DFT results

We ran r2SCAN+rVV10 on the reaction CH3* + H* → CH4(g) (recombinative desorption) at the two atoms of the upper terrace's last dimer (Si-CH3 and Ge-H) on otherwise clean, 2×1-reconstructed (001) face of silicon with rebonded steps of type SB (4.73 nm² surface cell) (remark: a structure isn't fully relaxed; other bonds change too; the steps were kept buckled, though a level form with spins is lower in some methods) and found that its zero-point correction to ΔE_rxn, to the separated products is 0.01 eV.
When the etch step (*Ge)2(*GeH)SiH + H(g) → (*Ge)(*GeH)SiH2 + *Ge• (H• breaking the Si-Ge back bond, from the Si side; Ge in place of three of the site's Si neighbours) on Si(100)-(2×1), with one H on each dimer atom (1.18 nm² cell) is calculated with r2SCAN+rVV10, the ZPE correction to the reaction energy (separated reactants → product) is 0.19 eV.